Task: estimate the HSE06 result for oxygen interstitial (O_i) in amorphous In-Ga oxide with In:Ga = 1:1 (at a site where it rests at charge 0 as a peroxide ion, with O bonded to Ga at 1.95 Å, and O bonded to Ga at 1.92 Å, Ga at 1.96 Å, Fermi level at the conduction band minimum, against ½O2) (remark: a learned potential made the glass; not checked against measurements, and a related check on crystals missed; one site in one model).
Answer: charged-state formation energy (q = 0) 0.96 eV and charged-state formation energy (q = -2) -0.95 eV

Task: estimate the RPBE//rev-vdW-DF2 result for adsorbed CHCHCHC on Ni(111) (remark: the same calculation in rev-vdW-DF2 missed its lab check).
Answer: formation energy ΔEf with respect to gaseous CH4 and H2 5.91 eV

Q: What does RPBE//rev-vdW-DF2 give for the adsorbed Ta(NH2)I species on the N-terminated (10-11) facet of ε-phase TaN (remark: the same calculation in rev-vdW-DF2 missed its lab check)?
A: The formation energy referenced to solid Ta and gas-phase HI, NH3 and H2 is -2.43 eV.

Task: estimate the optB88-vdW//rev-vdW-DF2 result for adsorbed Zn(C2H5) on W(110) (remark: the same calculation in rev-vdW-DF2 missed its lab check).
Answer: formation energy referenced to solid Zn and gas-phase CH4 and H2 0.67 eV

Q: What does optB88-vdW//rev-vdW-DF2 give for dmpd adsorbed on Ru(10-11) (dmpd: 2,4-dimethylpentadienyl) (remark: the same calculation in rev-vdW-DF2 missed its lab check)?
A: The formation energy ΔEf with respect to gaseous CH4 and H2 is 3.89 eV.

Task: estimate the optB88-vdW//rev-vdW-DF2 result for Ti(CH3NCH2)/Al3Ti(110) (Al-terminated) (remark: the same calculation in rev-vdW-DF2 missed its lab check).
Answer: formation energy referenced to solid Ti and gas-phase CH4, NH3 and H2 1.28 eV

Task: estimate the HSE06 (relaxed in HSE06) result for interstitial O in amorphous In-Ga-Zn oxide (In:Ga:Zn = 1:1:2) (at a site where it rests at charge 0 as a peroxide ion, with O bonded to Ga at 1.97 Å, Ga at 2.05 Å, and O bonded to Ga at 1.92 Å, Zn at 1.95 Å, Fermi level at the conduction band minimum, against ½O2) (remark: a learned potential made the glass; not checked against measurements, and a related check on crystals missed; one site in one model; includes a lasting rearrangement of the glass).
Answer: charged-state formation energy (q = -1) 0.42 eV and charged-state formation energy (q = -2) -0.78 eV

Task: estimate the rev-vdW-DF2 result for AlCpCl adsorbed on Al-terminated θ-CuAl2(001) (remark: this method missed its lab check).
Answer: formation energy referenced to solid Al and gas-phase CH4, HCl and H2 3.65 eV

Task: estimate the r2SCAN+rVV10//rev-vdW-DF2 result for cyclic CH(SiCl)CHCHCHCH adsorbed on the Si-terminated (10-11) surface of hexagonal MoSi2 (remark: the same calculation in rev-vdW-DF2 missed its lab check).
Answer: ΔEf [HCl(g)/SiH4(g)/CH4(g)/H2(g) reference] 3.88 eV

Q: What does optB88-vdW//rev-vdW-DF2 give for acac adsorbed on Mo(111) (acac: acetylacetonate) (remark: the same calculation in rev-vdW-DF2 missed its lab check)?
A: The formation energy E_f with respect to gaseous CH4, H2O and H2 is 2.15 eV.

Q: What does optB88-vdW//rev-vdW-DF2 give for SiN(C(CH3)(NCH3))(CH3) adsorbed on the mixed Ni/Si-terminated NiSi(111) surface (remark: the same calculation in rev-vdW-DF2 missed its lab check)?
A: The ΔEf [CH4(g)/NH3(g)/SiH4(g)/H2(g) reference] is 2.05 eV.

Q: What does HSE06 give for the F_O defect in a-In-Ga-Zn-O with a cation ratio of In:Ga:Zn = 3:2:1 (O site with Ga–O = 1.84 Å and In–O = 2.08, 2.11 Å before defect formation, EF = E_CBM, chemical potentials from ½F2 and ½O2) (remark: a learned potential made the glass; not checked against measurements; one site in one model; includes a lasting rearrangement of the glass)?
A: The charged-state formation energy (q = -1) is 0.93 eV.

Q: What does RPBE//rev-vdW-DF2 give for SiF2CH3/Mo5Si3(110) (Si-terminated) (remark: the same calculation in rev-vdW-DF2 missed its lab check)?
A: The ΔEf [CH4(g)/SiH4(g)/HF(g)/H2(g) reference] is -2.09 eV.

Q: What does optB88-vdW//rev-vdW-DF2 give for Al(acac)Cl adsorbed on Al/Rh-terminated RhAl(110) (acac: acetylacetonate) (remark: the same calculation in rev-vdW-DF2 missed its lab check)?
A: The formation energy referenced to solid Al and gas-phase CH4, H2O, HCl and H2 is 0.13 eV.

Q: What does DD-PBE0 give for nitrogen incorporated in place of oxygen in a low-density amorphous InGaZnO4 network (mass density 4.75 g/cm³) (O site with Ga–O = 1.82 Å and In–O = 2.15, 2.16 Å before defect formation, EF = E_CBM, chemical potentials from ½N2 and ½O2) (remark: a learned potential made the glass; not checked against measurements, and a related check on crystals missed; one site in one model)?
A: The charged-state formation energy (q = +1) is 7.16 eV and the charged-state formation energy (q = -1) is 3.27 eV.

Q: What does HSE06 give for chlorine substituting for oxygen in amorphous indium gallium oxide with In:Ga = 1:2 (site: O, original coordination: 3 Ga (1.86, 1.87, 2.06 Å), Fermi level: CBM, reference states: ½Cl2 and ½O2) (remark: a learned potential made the glass; not checked against measurements; one site in one model; includes a lasting rearrangement of the glass)?
A: The charged-state formation energy (q = +1) is 1.49 eV and the charged-state formation energy (q = -1) is 3.15 eV.

Q: What does HSE06 give for V_O in a-In-Zn-O (In:Zn = 1:3) (mean over 3 sites with 4 Zn around the O site, Fermi level at the conduction band minimum, against ½O2) (remark: a learned potential made the glass; not checked against measurements; some of its traps are shallow in r2SCAN, and may ionise in a larger cell)?
A: The charged-state formation energy (q = 0) is 3.55 eV.

Task: estimate the r2SCAN result for V_O near the HfO2/Si(001) interface (5.3 Å into the amorphous HfO2 from interface 1, the upper (001) face of Si against HfO2, at a site bonded to 3 Hf, Fermi level at the VBM of Si, against O2 molecules) (remark: one site in one model; the defect moves or rebonds away from this site; not converged with the cell's size; a lower structure may be missing; not checked against measurements).
Answer: ΔHf (q = +2) 3.01 eV

Task: estimate the HSE06 (relaxed in HSE06) result for the N_O defect in a-In-Ga-Zn-O with a cation ratio of In:Ga:Zn = 3:1:1 (O site with d(O–Ga) = 1.86 Å, d(O–Zn) = 2.06 Å and d(O–In) = 2.34, 2.48 Å in the defect-free cell, εF at CBM, μ = ½E(N2) and ½E(O2)) (remark: a learned potential made the glass; not checked against measurements, and a related check on crystals missed; one site in one model).
Answer: charged-state formation energy (q = +1) 4.71 eV, charged-state formation energy (q = 0) 4.64 eV and charged-state formation energy (q = -1) 4.05 eV

Task: estimate the HSE06 (relaxed in HSE06) result for an interstitial O2 molecule in amorphous In-Ga-Zn oxide (In:Ga:Zn = 1:2:1) (vs. gas-phase O2, Fermi level set to the CB edge, site by a void, relaxed structure for q = 0: triplet O2, zero metal coordination on each O) (remark: a learned potential made the glass; not checked against measurements, and a related check on crystals missed; without dispersion; one site in one model).
Answer: charged-state formation energy (q = 0) 0.65 eV, charged-state formation energy (q = -1) -0.11 eV and charged-state formation energy (q = -2) -0.39 eV

Task: estimate the optB88-vdW//rev-vdW-DF2 result for adsorbed CH3C(CH3)NC(CH3)N on Cu(111) (remark: the same calculation in rev-vdW-DF2 missed its lab check).
Answer: formation energy E_f with respect to gaseous CH4, NH3 and H2 4.98 eV

Task: estimate the r2SCAN+rVV10//rev-vdW-DF2 result for SiH2F/CoSi2(111) (Si-terminated) (remark: the same calculation in rev-vdW-DF2 missed its lab check).
Answer: formation energy E_f with respect to gaseous HF, SiH4 and H2 -2.19 eV

Task: estimate the rev-vdW-DF2 result for SiH2N(CH3)2 adsorbed on the Si/Ti-terminated Ti5Si3(0001) surface (remark: this method missed its lab check; the program warned about an electronic state).
Answer: ΔEf [CH4(g)/NH3(g)/SiH4(g)/H2(g) reference] -1.29 eV

Q: What does RPBE//rev-vdW-DF2 give for NH on NH-precovered Ir(111) (precoverage 5.8 nm⁻²) (lateral cell area: 1.03 nm²) (remark: the same calculation in rev-vdW-DF2 missed its lab check on clean surfaces)?
A: The formation energy ΔEf with respect to gaseous NH3 and H2 is 1.24 eV and the ΔE_ads relative to the clean surface (positive = weaker adsorption) is 0.94 eV.